First-principles data

Compound & Functional & Remark & Result \\
\hline
hexagonal NbSe$_{2}$ (0001) on top of hexagonal MoTe$_{2}$ (0001) & r²SCAN+rVV10 with HSE06 band edges & this method failed a lab check: a barrier's change between two metals on one substrate & electron barrier 0.987 eV; hole barrier 0.222 eV \\
cubic NiMnSb (110) on top of tetragonal XeIF$_{7}$ (112) & r²SCAN+rVV10 with HSE06 band edges & this method failed a lab check: a barrier's change between two metals on one substrate & electron barrier 1.78 eV; hole barrier 2.92 eV \\
ErAs contact to CdTe (110) & r²SCAN with HSE06 band edges & this method failed a lab check: a barrier's change between two contacts on one III–V crystal; this method failed a lab check: a barrier's change between two nitrides or other such compounds on Si or Ge; 4f levels left out & electron barrier -0.0505 eV; hole barrier 1.29 eV \\
YAlO$_{3}$ (100) (orthorhombic perovskite type) with a RuAl (110) overlayer & r²SCAN+rVV10 with HSE06 band edges & - & electron barrier 3.05 eV \\
fcc Co (110) on top of rhombohedral SrZrN$_{2}$ (10$\bar{1}$4), fit 2 & r²SCAN+rVV10 with HSE06 band edges & this method failed a lab check: a barrier's change between two metals on one substrate & electron barrier -0.0760 eV; hole barrier 1.22 eV \\
1L WSSe (Se side down)/Cd (10$\bar{1}$0) & r²SCAN+rVV10 with HSE06 band edges & this method failed a lab check: a barrier's change between two contacts, against spectra & electron barrier 0.853 eV; hole barrier 1.08 eV \\
orthorhombic Pd$_{7}$Se$_{4}$ (010) on top of monoclinic HfS$_{3}$ (001) & r²SCAN+rVV10 with HSE06 band edges & this method failed a lab check: a barrier's change between two metals on one substrate & electron barrier 0.575 eV; hole barrier 1.36 eV \\
P63/mmc V2AlC(0001) on I-42d CuGaS2(103), fit 2 & r²SCAN+rVV10 with HSE06 band edges & this method failed a lab check: a barrier's change between two metals on one substrate & electron barrier 1.16 eV; hole barrier 1.02 eV \\